First-principles data

Task: estimate the r²SCAN+rVV10 result for ZrSi2(001)/MgBe2N2(10-11).
Answer: shortest distance across 2.48 Å and interface dipole 0.93 eV